Calculated properties

We ran HSE on the Be$_{\mathrm{i}}$-Mn$_{\mathrm{Ga}}$ complex in GaN (charge +1, spin 5/2, about Cs symmetry, nucleus: Ga with 4 N at 1.91 to 2.00 Å and 1 Be at 2.61 Å, 3.49 Å from the atom with the most spin, mean of 2 alike) and found that its C$_{Q}$(⁶⁹Ga) is 21.4 MHz, its η$_{EFG}$ is 0.46, its net spin within the atom's Voronoi cell is 0.006 electrons, its PAW-sphere s spin population of the atom is 0.002 electrons, its p-orbital spin population in the atom's PAW sphere is 0.003 electrons and its N$_{d}$↑ − N$_{d}$↓ in the atom's PAW sphere is 0.001 electrons.

We ran DD-PBE0 on HSE06 geometries on the H$_{\mathrm{i}}$-Zn$_{\mathrm{Ga}}$ complex in monoclinic Ga$_{2}$O$_{3}$ (charge +1, spin 1/2, on the Ga site with 4 O at a mean 1.84 Å, about C1 symmetry, nucleus: Ga with 4 O at 1.81 to 1.91 Å, 1.91 Å from the atom with the most spin) and found that its C$_{Q}$(⁶⁹Ga) is 32.8 MHz and its net spin within the atom's Voronoi cell is -0.006 electrons.

When Ga on Zr's site next to N on O's site in monoclinic ZrO2 (P21/c) (charge -1, spin 1/2, on the O site with 3 Zr at a mean 2.09 Å, about C1 symmetry, nucleus: Ga with 5 O at 1.93 to 2.16 Å and 1 N at 1.98 Å, part of the defect, 1.98 Å from the atom with the most spin) is calculated with HSE (remark: this charge is never the stable one), the C$_{Q}$(⁶⁹Ga) is -17.9 MHz, the η$_{EFG}$ is 0.66, the net spin within the atom's Voronoi cell is -0.005 electrons, the PAW-sphere s spin population of the atom is -0.008 electrons, the p-orbital spin population in the atom's PAW sphere is -0.007 electrons and the N$_{d}$↑ − N$_{d}$↓ in the atom's PAW sphere is 0.004 electrons.

We ran DD-PBE0 on HSE06 geometries on the point defect Rh$_{\mathrm{Ga}}$ in monoclinic ZnGaInO$_{4}$ (P2/m) (Ga and Zn ordered in rows, charge -1, spin 1/2, about Cs symmetry, nucleus: Ga with 5 O at 1.92 to 1.98 Å, 3.1 Å from the atom with the most spin) and found that its C$_{Q}$(⁶⁹Ga) is -13.0 MHz and its net spin within the atom's Voronoi cell is 0.000 electrons.